Computed values

Calculations on ordered Ga0.875Al0.125P0.375As0.625 (Pm, no. 6) ((001)-plane biaxial strain: +2%, cell clamped out of plane) with DFT-PBEsol yield an effective mass of electrons of 0.05 m0.
Calculations on pyrophanite (manganese metatitanate) with DFT-PBEsol yield an effective mass of electrons of 2.26 m0.
Calculations on KAuZrS3 (Cmcm) with DFT-PBE (remark: doubtful) yield an effective mass of electrons of 0.75 m0.
With RPBE, we obtain for HfWO5 (Pmn2_1, no. 31) an effective mass of electrons of 0.76 m0.
Calculations on a sheet of Sc2Ge2Se5 (+1% biaxial strain in its plane) with DFT (LDA) yield an effective mass of electrons of 0.16 m0.
Calculations on ordered MoSe1.5Te0.5 (P3m1, no. 156) (-2.4% biaxial strain parallel to (0001)) with PBE+D2 yield an effective mass of electrons of 0.44 m0.
With DFT-r2SCAN, we obtain for ordered Hf0.5Ti0.5SiO4 (Pmmm, no. 47) an effective mass of electrons of 0.90 m0.
Calculations on LaLu2ScO6 (P3m1, no. 156) with LAK yield an effective mass of electrons of 1.35 m0.
With rev-vdW-DF2, we obtain for hafnium(IV) oxide (HfO2) (Pca2_1, no. 29) (uniaxially strained by -1.6% along [010]) (remark: doubtful) an effective mass of electrons of 1.33 m0.
Calculations on ordered Mg0.5Zn0.5Al2O4 (F-43m, no. 216) (+2.25% biaxial strain parallel to (001)) with DFT (LDA) yield an effective mass of electrons of 0.35 m0.
With DFT-PBEsol, we obtain for Mg5S3Se2 (R3m) an effective mass of electrons of 0.23 m0.
With DFT-r2SCAN, we obtain for Ge8S3Se2Te3 (C2/m) (remark: doubtful: the gap is so narrow that the bands may be inverted) an effective mass of electrons of 0.24 m0.
With DFT-r2SCAN, we obtain for LuHfNO2 (Pmma, no. 51) an effective mass of electrons of 0.45 m0.
With mBJ, we obtain for Hf2TiO6 (Immm, no. 71) (remark: doubtful) an effective mass of electrons of 2.16 m0.
With revPBE+D3, we obtain for a sheet of SnSb2Te4 (biaxial in-plane strain ε = +0.75%) an effective mass of electrons of 0.11 m0.
With DFT-r2SCAN, we obtain for Li2CdSnS4 (Pmn21) (+1.5% biaxial strain in the (010) plane) an effective mass of electrons of 0.28 m0.
Calculations on Ge2N2O (Cc, no. 9) with DFT-PBE yield an effective mass of electrons of 0.15 m0.
With DFT-PBE, we obtain for m-zirconium(IV) oxide (uniaxially strained by +2% along [001]) an effective mass of electrons of 1.75 m0.
Calculations on ordered Zr0.25Hf0.75O2 (C222, no. 21) with DFT-PBE yield an effective mass of electrons of 0.65 m0.
Calculations on Sr2ZrSnO6 (C2/m, no. 12) with DFT (LDA) yield an effective mass of electrons of 0.50 m0.
With DFT-PBEsol, we obtain for Cs2LiBiBr6 (Fm-3m, no. 225) (uniaxially strained by +1% along [111]) (remark: doubtful) an effective mass of electrons of 0.48 m0.
With revPBE, we obtain for YFO (YFeO3) (R3c, no. 161) (remark: doubtful) an effective mass of electrons of 9.33 m0.
Calculations on high cristobalite (silicon(IV) oxide) with rev-vdW-DF2 yield an effective mass of electrons of 1.09 m0. In the lab, SiO2 (amorphous) shows an electron mass of 0.5 m_e (film, tunnelling effective mass, thermally grown thin oxide, Fowler-Nordheim tunnelling).
With PBEsol+D3, we obtain for ordered Cd0.5Zn0.5Te (P3m1, no. 156) an effective mass of electrons of 0.08 m0.
With DFT-PBE, we obtain for chalcopyrite magnesium germanium diphosphide (cell parameters taken from MgSiP2) an effective mass of electrons of 0.36 m0.
Calculations on InAlO3 (R-3c) with revPBE yield an effective mass of electrons of 0.26 m0.
With DFT (LDA), we obtain for In2GaAlN4 (Pm) (+2% uniaxial strain along [010], other dimensions held) an effective mass of electrons of 0.12 m0.
With mBJ, we obtain for Ba3Ti2PbO9 (Amm2, no. 38) an effective mass of electrons of 0.53 m0.
With DFT-PBEsol, we obtain for Pb3Zr2SnO9 (Cm, no. 8) (remark: doubtful) an effective mass of electrons of 0.36 m0.
With DFT-PBEsol, we obtain for HgZnSiSe2S2 (P-4) an effective mass of electrons of 0.17 m0.
Calculations on Zr3SiO8 (P-43m, no. 215) (uniaxially strained by +1.2% along [110]) with GLLB-SC yield an effective mass of electrons of 2.94 m0.
With SCAN, we obtain for Pb4Nb2O9 (P-3m1, no. 164) (at p = 8 GPa) an effective mass of electrons of 0.57 m0.